Task: estimate the GAM result for PdIn (Pm-3m) (+3.6% biaxial strain in the (110) plane, other dimensions held).
Answer: optical reflectance for 589 nm light 54.52 %, real part of the complex refractive index at 589 nm 2.027, absorption index k at 589 nm 2.944, real part of the complex refractive index at 193 nm 1.032 and absorption index k at 193 nm 1.951